## amorphous In-Zn oxide (In:Zn = 2:1), O atom (bonded to 4 In; 3.41 Å from the defect) at an O vacancy with one H 4.4 Å away (charge -1; as H on metal; the missing O was bonded to 2 In and 2 Zn; the metals nearest to the vacant site are In at 1.8 Å, In at 2.0 Å, Zn at 2.2 Å, Zn at 3.2 Å and In at 3.5 Å)
r²SCAN results
remark: such values missed their lab check; a learned potential made the glass; the structure isn't a minimum in HSE06; it may ionize in a larger cell; metals trap two of the electrons, and in HSE06 such forms are almost never as stable as charge +1; the sign means little, as η is near 1
quadrupole coupling C_Q of ¹⁷O: 1.68 MHz
field-gradient asymmetry η: 0.95